## tetragonal calcium beryllium germanide (CaBe₂Ge₂) (P4/nmm, tetragonal), Caᵢ⁰ center, 30 atoms per supercell
GGA-PBE results
displacement d_max of the most displaced host atom: 1.328 Å

## hexagonal Re-Fe compound ReFe₃ (P6₃/mmc, hexagonal)
GGA-PBEsol results
average DOS within approximately ±0.2 eV of the Fermi level: 1.048 states/eV per atom

## rhombohedral B3 Ba3 F3 Mg1 O9 Zn2 (R3, rhombohedral)
GGA-PBE results
effective mass of electrons: 0.49 m₀

## In2AlP3 (Cc), (010) surface, 3.5 Å film
r²SCAN results
EA: 3.18 eV

## WAlAs (I4mm), (110) surface, 11.6 Å film
optB88-vdW results
average DOS within approximately ±0.2 eV of the Fermi level: 0.606 states/eV per atom

## tetragonal niobium arsenide (NbAs) (I4₁md, tetragonal), (110)-oriented surface, 7.3 Å thin film
optB88-vdW results
WF: 4.09 eV

## δ-GaSe, 2D sheet, 1 ML
revPBE+D3(BJ) results
effective mass of electrons: 0.16 m₀

## tetragonal Ge1 Si1 W1 (I4mm, tetragonal)
SevenNet-0 (machine-learned potential) results
C44: 48.11 GPa

## orthorhombic potassium platinum sulfide (K₂PtS₂) (Immm, orthorhombic)
HSE06@PBE results
calculated band gap: 2.42 eV

## cubic copper silver iodide (Cu₃AgI₄) (P-43m, cubic), Te_I center, 6.25% Te-doped
GGA-PBEsol results
remark: doubtful
average of the 4 shortest interatomic distances from the doping site: 2.530 Å

## GaAl2PAs2 (P3m1), (11-20) surface, 7.9 Å film
GGA-PBE results
EA: 4.01 eV

## rhombohedral ordered Sc₀.₂₅In₀.₂₅Al₀.₅N(11-20) surface (R-3m, rhombohedral), 4.6 Å thin film
rev-vdW-DF2 results
remark: doubtful: it includes the strain energy of another functional's geometry
surface energy per unit area: 2.58 J/m^2

## rutile VO2 (P42/mnm), (100) surface, 9.1 Å film
GGA-PBEsol results
remark: doubtful
average DOS within approximately ±0.2 eV of the Fermi level: 0.664 states/eV per atom

## alpha-Ta₂C(10-10) surface (P-3m1, trigonal), 13.4 Å thin film
GGA-PBEsol results
surface energy per unit area: 3.96 J/m^2

## rhombohedral ordered In₀.₅Al₀.₅P₀.₅Sb₀.₅(11-20) surface (R3m, rhombohedral), 4.3 Å thin film
GGA-PBE results
surface energy per unit area: 0.43 J/m^2

## orthorhombic tungsten molybdenum germanide (W₂MoGe₆) (C222, orthorhombic)
PBE0 results
calculated band gap: 0.00 eV

## rock-salt ThSb
r2SCAN+rVV10 results
E_form: -1.09 eV/atom

## orthorhombic iridium nickel germanide (IrNiGe₂) (Pmn2₁, orthorhombic), (100)-oriented surface, 5.4 Å thin film
revPBE results
WF: 4.32 eV

## monoclinic indium oxide (In₂O₃) (C2/m, monoclinic), (100)-oriented surface, 6.4 Å thin film
PBE0+D3(BJ) results
EA: 4.68 eV
measured: In2O3 (Ia-3): electron affinity = 4.45 eV

## PdPtS2 (P2/m)
MACE-MPA-0 (machine-learned potential) results
E_form: -0.43 eV/atom

## Sc2GaAl (Cmmm)
GGA-PBEsol results
average DOS within approximately ±0.4 eV of the Fermi level: 0.669 states/eV per atom

## rhombohedral ordered Ga₀.₅Al₀.₅P (R3m, rhombohedral), P_Al⁰ center, pure-element reservoirs, 28-atom supercell
rSCAN results
remark: doubtful: it includes the strain energy of another functional's geometry
ΔEf: 3.61 eV

## hexagonal Zr-Al-Pb compound Zr₄AlPb(11-20) surface (P-6m2, hexagonal), 5.0 Å thin film
GGA-PBE results
calculated band gap: 0.00 eV

## monoclinic tantalum palladium sulfide (Ta₂PdS₆) (C2/m, monoclinic), Hᵢ⁰ center, 27 atoms per supercell
GGA-PBE results
average DOS within approximately ±0.4 eV of the Fermi level: 0.166 states/eV per atom

## tetragonal Ge1 Sb1 Ti1(100) surface (P4/nmm, tetragonal), 5.5 Å thin film
DFT-LDA results
average DOS within approximately ±0.2 eV of the Fermi level: 0.897 states/eV per atom

## tetragonal titanium oxide (TiO₂) (P4₂/nmc, tetragonal)
GGA-PBEsol results
lattice constant a: 3.363 Å
c: 5.132 Å
crystallographic density Dx: 4.569 g/cc
mean NN distance: 1.888 Å
mean Ti–neighbor distance (4 nearest neighbors): 1.888 Å
measured: TiO2 (rutile, P42/mnm): density = 4.2 g/cm³ (specific gravity)

## Si1 Sn1 Te1, Ge_Si center in a sheet, 25% Ge-doped
r²SCAN results
WF: 4.92 eV

## hexagonal Al-Cu compound AlCu(11-20) surface (P-6m2, hexagonal), 4.1 Å thin film
PET-MAD-S 1.6 (machine-learned potential) results
surface energy per unit area: 1.49 J/m^2

## rhombohedral ordered LiTa₀.₅Nb₀.₅O₃ (R3, rhombohedral), Nb_Ta⁰ center, 40 atoms per supercell
HSE06@PBE results
calculated width of the largest electronic gap close to EF: 5.474 eV
calculated E_gap (HOMO-LUMO): 5.474 eV

## tetragonal ordered W₀.₅Mo₀.₅O₃ (P4mm, tetragonal)
GGA-PBE results
lattice constant a: 5.312 Å

## rhombohedral ordered GeS₀.₅Te₀.₅ (R3m, rhombohedral), Te_Ge⁰ center (6-fold site), pure-element reservoirs, 28-atom supercell
DFT-LDA results
remark: doubtful: it includes the strain energy of another functional's geometry
ΔEf: 1.20 eV

## monoclinic Ge1 Sb2 Se1 Sn1 Te4 (Cm, monoclinic)
GGA-PBEsol results
average volume per atom: 30.1 Å3/atom